Calculated properties

Formula & Space group & Case & Functional & Remark & Isotropic hf interaction constant a of ⁶⁹Ga [MHz] & b(⁶⁹Ga) (axial hf term, A∥ = a + 2b) [MHz] \\
\hline
wurtzite GaN & P63mc & complex of an aluminum dopant on a gallium site and a vacant gallium site (Al_Ga–Va_Ga), charge -2, spin 1/2, about C1 symmetry, nucleus: Ga with 4 N at 1.92 to 1.97 Å, 1.92 Å from the atom with the most spin & PBEsol on HSE06 geometries & the isotropic part lacks core polarization & -76.2 & 1.11 \\